DFT results

CuC₂O₂N₂H₁₀Cl₂ in P1̄, triclinic was studied in r2SCAN+rVV10, where its elastic constant (C24) equals -7.3 GPa, its elastic constant (C25) equals -4.3 GPa, its elastic constant (C26) equals 3.1 GPa, its elastic constant (C34) equals -6.4 GPa, its elastic constant (C35) equals 4.8 GPa and its elastic constant (C36) equals -0.5 GPa.

Within HSE, Cs4CdBi2 in R-3m is found to have a calculated least direct gap of 1.19 eV, a calculated band gap with spin-orbit coupling of 0.73 eV and a calculated least direct gap with spin-orbit coupling of 0.73 eV.

NbRuRhPd in Pmmm, orthorhombic was studied in r²SCAN, where its unscreened plasma energy of free electrons equals 5.49 eV, its least unscreened plasma energy over polarisations equals 4.91 eV, its lowest plasmon equals 9.52 eV, its plasmonic quality −ε1/ε2 at 633 nm equals 0.05, its sunlight absorbed by an opaque piece equals 34 % and its daylight through a 10 nm film equals 8 %.

Within r²SCAN, KBi₃O₄Cl₂ in Cmcm, orthorhombic is found to have an electrons per atom (filled shells, O 2p) of 5.0, a band centre from the valence band top (filled shells, O 2p) of -2.19 eV, an electrons per atom (filled shells, Cl 3p) of 5.7 and a band centre from the valence band top (filled shells, Cl 3p) of -1.48 eV.

Within r2SCAN+rVV10, Sr₆Ge₂NS in P2₁/c, monoclinic is found to have a magnetisation of 0.039 T and a spin polarisation at Fermi level of -91 %.

Within r²SCAN, HfNbNiSi2 in C2/m (remark: metallic, and in good metals electrons carry most of the heat) is found to have a bulk over shear modulus of 1.81, a longitudinal sound speed of 6.23 km/s, a transverse sound speed of 3.51 km/s, a mean sound speed of 3.91 km/s, a Debye temperature of 474 K and a minimum lattice thermal conductivity of 1.2 W/(m K).

Within r²SCAN, RhPd7Cu4 in P-1 is found to have a states at the Fermi level per eV per atom of its element (Rh 4d) of 2.34, a states at the Fermi level per eV per atom of its element (Pd 4d) of 0.90 and a states at the Fermi level per eV per atom of its element (Cu 3d) of 0.32.

Ca₂Pt₇GaSi₃ in I4̄m2, tetragonal was studied in r²SCAN, where its interband ε2 (3 eV) equals 12 and its interband ε2 (5 eV) equals 7.0.

Within r²SCAN, IrPd₂In₄ in I4/mmm, tetragonal is found to have a formation energy of -0.37 eV/atom.

Within r2SCAN+rVV10, bulk Janus 3R-MoSeS is found to have a gap slope with pressure of -91.5 meV/GPa, a calculated gap slope with log volume of 3.60 eV, a calculated least direct gap slope with log volume of -0.79 eV and a hydrostatic bulk modulus of 39.4 GPa.

MgIr2Sn in Fm-3m was studied in r²SCAN, where its mean Bader charge (Mg) equals 1.64 e, its mean Bader charge (Ir) equals -1.29 e and its mean Bader charge (Sn) equals 0.95 e.

Within r2SCAN+rVV10, TlAg₂ICl₆ in P1, triclinic is found to have a nearest neighbours (Tl–Cl) of 2.48 Å, a nearest neighbours (I–Cl) of 2.56 Å and a nearest neighbours (Ag–Cl) of 2.57 Å.

Within r2SCAN+rVV10, CuPtSe₄ in C2/m, monoclinic is found to have a width of hyperbolic range of 0.00 eV and a mean interband ε2 from 800 to 2500 nm of 44.

SrCu₄Sn₂ in I4/mcm, tetragonal was studied in r²SCAN, where its shear modulus equals 36.0 GPa, its Young's modulus equals 94.5 GPa, its Poisson ratio equals 0.31, its density equals 7.43 g/cm³, its hydrostatic bulk modulus equals 83.3 GPa and its universal anisotropy index equals 1.0.

Nb₂Ru₃Zn₂ in C2/m, monoclinic was studied in r²SCAN, where its colour CIELAB (L*) equals 80, its colour CIELAB (a*) equals 1, its colour CIELAB (b*) equals -1 and its colour CIELAB (C*) equals 2.

Within r²SCAN, La₃Ga₃Al in C2/m, monoclinic is found to have a resistivity times mean free path along worst axis of 53.9 ×10⁻¹⁶ Ω m² and a spin polarisation of current of -2 %.